First-principles data

Task: estimate the RPBE//rev-vdW-DF2 result for MoO(NH)Cl2* → MoO(NH)Cl* + Cl* on the Mo/N-terminated β-Mo2N(001) surface (remark: this method puts whole depositions too far uphill).
Answer: reaction energy at infinite separation of the adsorbed species 0.28 eV

Task: estimate the r2SCAN+rVV10 result for wurtzite AlN doped with 4.17% Y on the cation sites (stress-free, Al46Y2N48 SQS supercell, one configuration).
Answer: v_L along c at constant D 10.64 km/s